r2SCAN+rVV10 gives ordered TlI0.2Br0.8 [I4/mmm] a field gradient Vzz (I) of 0.82 ×10²¹ V/m², a field gradient's asymmetry (I) of 0.00, a quadrupole coupling size (I) of 13.7 MHz and a highest NQR line (I) of 4.10 MHz.
r2SCAN+U predicts that Ba2Pb2YCu3O8 [P2221] has a field gradient Vzz (Ba) of 2.47 ×10²¹ V/m², a field gradient's asymmetry (Ba) of 0.65, a quadrupole coupling size (Ba) of 14.1 MHz, a highest NQR line (Ba) of 7.51 MHz, a field gradient Vzz (Pb) of -46.0 ×10²¹ V/m² and a field gradient's asymmetry (Pb) of 0.76.